Calculated properties

| formula | system | method | remark | bond length d(Cl-Si) [Å] | height above the topmost non-hydrogen atom of the adsorbate-free surface [Å] |
|---|---|---|---|---|---|
| bare Ge(100), with buckled dimers (p(2×2)) | Cl atom (in Cl3Si; bonded to Si; one of 6 alike) of the adsorbed product of the step Si2Cl6 → SiCl3* + SiCl3* (SiCl3 = trichlorosilyl), coverage 0.78 per nm² | r2SCAN+rVV10 | the product may have lower forms | 2.06 | 1.7 |